Q: What does r²SCAN+rVV10 with HSE06 band edges give for the Al (110)/CaP (101̄0) contact (remark: this method failed a lab check: a barrier's change between two metals on one substrate)?
A: The barrier height ΦBn is 0.334 eV and the barrier height ΦBp is 0.692 eV.

Task: estimate the r²SCAN+rVV10 result for K₂O (111)/SnO (001).
Answer: interface separation energy 0.246 J/m^2, minimum interfacial distance 3.86 Å and interface dipole Δ -1.87 eV

Task: estimate the r²SCAN+rVV10 with HSE06 band edges result for the FeCo (110)/trigonal Si₃N₄ (101̄0) contact (remark: this method failed a lab check: a barrier's change between two metals on one substrate).
Answer: barrier height ΦBn 4.24 eV and barrier height ΦBp 1.90 eV

Task: estimate the r²SCAN+rVV10 with HSE06 band edges result for Ca(OH)2 on WSe2.
Answer: electron barrier from WSe₂ into Ca(OH)₂ 2.51 eV